Simulation summary

Formula  Space group  Functional  Remark  Enthalpy of mixing ΔH$_{mix}$ from the I4/mmm end members WSi$_2$ and MoSi$_2$ [meV/atom]
MoWSi4  Cmmm  AM05  doubtful: it includes the strain energy of another functional's geometry  -1.431